First-principles data

| Crystal | Symmetry | System | Method | Remark | Total magnetic moment per atom [μ_B/atom] |
|---|---|---|---|---|---|
| IrAg2Ni | #139 | - | vdW-DF-C09 | - | 0.25 |
| BaMnOsO6 | P312 | spins up-up-down | B1WC | - | 0.11 |
| Li3MgV2Pd18 | #107 | - | r2SCAN+rVV10 | - | 0.09 |
| Ti5Co4Ag | P4/mmm | +0.5% uniaxial strain along [110] | DFT (PBEsol) | doubtful | 0.26 |
| MnFe2CoNi2 | Pmmm | on the lattice of MnFe2PtNi2 | r2SCAN meta-GGA | - | 2.09 |
| Sr2FePbO6 | #87 | - | vdW-DF-cx | not the ground state | 0.31 |
| FeZn5Cd | #40 | - | GAM | - | 0.28 |
| C8H32B6CrO2 | #14 | under 1.5 GPa pressure | HSE06 hybrid DFT | not the ground state; doubtful: the cells may be in different spin or electronic states, so their differences needn't come from the stated change | 0.08 |
| MoMnAs | #129 | +3% axial strain along [100] at fixed cross-section | r2SCAN meta-GGA | - | 0.00 |
| Ru3Rh2Co2 | #166 | - | BEEF-vdW | - | 0.50 |
| FeCoCd | #156 | - | r2SCAN meta-GGA | - | 1.48 |
| CrAsSiO | #59 | uudd state | HSE06 hybrid DFT | - | 0.00 |
| ScCu2Co | #123 | at the lattice parameters of ScIr2Co | DFT-LDA | - | 0.00 |
| SmNiRuGe2 | I-4m2 | at 3 GPa | PBEsol+U | - | 1.21 |
| BaLaMn2S5 | #123 | under 8 GPa pressure | PBEsol+SOC | - | 0.72 |
| CoNi2In3 | #164 | - | MS1 | - | 0.31 |
| Mg2Mn2S3Te | #8 | spin-parallel state | DFT-LDA | - | 1.23 |
| Co3Sn2Pd2Ni | P-4m2 | - | AM05 | - | 0.47 |
| Mn2Ir2Co2GaSi | #115 | biaxially strained by +1.5% in the (001) plane, cell otherwise fixed | r2SCAN meta-GGA | - | 1.15 |
| HfCrNb2C4 | #12 | alternating spin-up and spin-down (010) planes | r2SCAN meta-GGA | - | 0.00 |
| Co2GaGe | #225 | at the lattice parameters of Co2AlGe | DFT (PBEsol) | - | 0.29 |
| TaCo | #221 | - | HSE06 hybrid DFT | not the ground state | 0.97 |
| Mn3Co4Al | #63 | - | r2SCAN meta-GGA | - | 1.51 |
| MnCo3Pd | #44 | - | r2SCAN meta-GGA | doubtful: the result may owe much to the strain of another method's geometry | 1.79 |